[LAK] trigonal VW4CN4 (P3m1, No. 156), neutral vacancy on the W sublattice (v(W)) (site 4 of 4), 40-atom host supercell: mean density of states in a window of roughly ±0.4 eV centred on E_F = 0.324 states/eV per atom
[MS1] Pt12Pd3Ga (P4/mmm), neutral Pd-on-Pt antisite (site 4 of 5), 32-atom cell: mean density of states in a window of roughly ±0.4 eV centred on E_F = 1.225 states/eV per atom